Simulation summary

perovskite YGaO3, carbon substituting for oxygen (4-fold site), 1 out of 24
functional: HSEsol
remark: doubtful: differences from other cells or methods may come from unequal k-meshes, smearings or other settings
largest local magnetic moment (spin contribution): 0.790 Bohr magnetons

CdCoC2O6 (space group R-3)
functional: LDA+U
largest local magnetic moment (spin contribution): 2.725 Bohr magnetons

In15Ga9Te12AsSe11 (space group P31m)
functional: r2SCAN+D3(BJ)
remark: doubtful: the moment doesn't fit the electron count, so bands are partly filled on this k-mesh
largest local magnetic moment (spin contribution): 0.125 Bohr magnetons

AgNiO2, (100) film, about 10 Å thick (on the ordered crystal's own axes)
functional: HISS
largest local magnetic moment (spin contribution): 0.936 Bohr magnetons

Pb2HfRuO6(100) (space group I4/m), film thickness 8.5 Å
functional: HSEsol
largest local magnetic moment (spin contribution): 1.292 Bohr magnetons

Ce3AlN (space group Pm-3m)
functional: DFT-HSE06
largest local magnetic moment (spin contribution): 0.971 Bohr magnetons

Rb4IrO4 (space group I4/m)
functional: r2SCAN+D3(BJ)-ATM
remark: not the ground state
largest local magnetic moment (spin contribution): 1.365 Bohr magnetons

Mn2SnS6 (space group C2/m)
functional: rVV10
largest local magnetic moment (spin contribution): 2.865 Bohr magnetons

AgZn2MnS4 (space group I-42m)
functional: DFT-HSE06
largest local magnetic moment (spin contribution): 4.063 Bohr magnetons

Na2AuCoO4(010) (space group Amm2), film thickness 7.2 Å
functional: DFT-HSE06
remark: not the ground state
largest local magnetic moment (spin contribution): 1.746 Bohr magnetons

Mn2GeI6 (space group P-31m), sheet, 2 layers
functional: DFT (LDA)
remark: not the ground state
largest local magnetic moment (spin contribution): 4.286 Bohr magnetons

Rb2MnHgCl6 (space group R-3), (10-10) surface, 8.4 Å film
functional: r2SCAN+rVV10
remark: not the ground state
largest local magnetic moment (spin contribution): 4.473 Bohr magnetons

CdMnBr4 (space group R-3m)
functional: PBEsol+SOC
largest local magnetic moment (spin contribution): 4.423 Bohr magnetons
magnitude of the largest atomic orbital magnetic moment: 0.010 Bohr magnetons

U3O8 (space group P-62m)
functional: LDA+U
largest local magnetic moment (spin contribution): 0.604 Bohr magnetons

GdZnPO(11-20) (space group R-3m), film thickness 5.8 Å
functional: DFT-HSE06
largest local magnetic moment (spin contribution): 6.853 Bohr magnetons

Rb2FeI4 (space group P21)
functional: HLE17
largest local magnetic moment (spin contribution): 3.432 Bohr magnetons

CoO(10-10) (space group P63mc), film thickness 7.0 Å
functional: DFT-r2SCAN
remark: not the ground state
largest local magnetic moment (spin contribution): 2.587 Bohr magnetons

FeTi2O5 (space group Cmcm)
functional: DFT-r2SCAN
largest local magnetic moment (spin contribution): 3.545 Bohr magnetons

TiMnS4 (space group P2/m)
functional: HSE12s
largest local magnetic moment (spin contribution): 3.671 Bohr magnetons

zircon-type TmVO4(100), film thickness 3.5 Å
functional: DFT-HSE06
largest local magnetic moment (spin contribution): 1.965 Bohr magnetons

CoCrO4 (space group C2/c)
functional: DFT-r2SCAN
largest local magnetic moment (spin contribution): 2.579 Bohr magnetons

MgMoF6 (space group C2/m), freestanding sheet, 2 layers thick
functional: HLE16
largest local magnetic moment (spin contribution): 1.971 Bohr magnetons

UTi2O6 (space group C2/m), (010) surface, 7.5 Å film
functional: DFT-PBEsol
largest local magnetic moment (spin contribution): 1.589 Bohr magnetons

NbMnIrAl(110) (space group F-43m), film thickness 6.4 Å
functional: HISS
largest local magnetic moment (spin contribution): 4.296 Bohr magnetons